potassium zinc beryllium oxide (K2Zn2BeO4) (P-1, no. 2), ion: Zn, by: vacancy, directions: 1 | r2SCAN (on a learned potential's structures, which DFT didn't relax again where its forces were small, with any size correction from that potential's own relaxations) | Zn vacancy migration barrier: 1.15 eV